DFT results

fluorite-type Sn2Pt(111) surface (Fm-3m), slab thickness = 11.3 Å by LDA -> electron work function 4.38 eV
MoTaN2, thin film exposing the (10-10) face, around 7 angstroms thick, outermost nitrogen swapped out for phosphorus by PW91 -> electron work function 5.01 eV
Pt2HfCa(010) surface (Amm2), slab thickness = 8.5 Å by LDA -> electron work function 3.84 eV
CuSe2 (Pa-3), (001) surface, 9.1 Å film by LDA -> electron work function 5.19 eV
Al2Ti4CN(11-20) surface (P-3m1), slab thickness = 4.5 Å by r2SCAN -> electron work function 3.77 eV
ordered Hf0.75Zr0.25N(010) surface (C2/m), slab thickness = 6.4 Å by PBEsol -> electron work function 3.45 eV
Zr2HfCN2(10-10) surface (P-3m1), slab thickness = 5.6 Å by PBE -> electron work function 3.53 eV
AuPd(110) surface (Pm-3m), slab thickness = 9.1 Å by LDA -> electron work function 5.55 eV
CrMoW2N4(010) surface (Cm), slab thickness = 5.7 Å by PBEsol -> electron work function 4.55 eV
VNb3C2N2(11-20) surface (P-6m2), slab thickness = 7.3 Å by PBE -> electron work function 3.48 eV
ruthenium aluminide (RuAl), thin film exposing the (110) face, around 11 angstroms thick, outermost aluminum swapped out for titanium by r2SCAN+SOC -> electron work function 4.79 eV
Rh2Th(10-10) surface (P63/mmc), slab thickness = 8.1 Å by PBEsol -> electron work function 3.44 eV